{"compound": "monoclinic Li3Cu2SbO6", "space_group": "C2/m", "system": "compare: mixture", "method": "RPBE", "volume in RPBE [Å³ per atom]": 10.60, "formation energy in RPBE [eV per atom]": -1.232, "largest moment on an atom in RPBE [μB]": 0.58}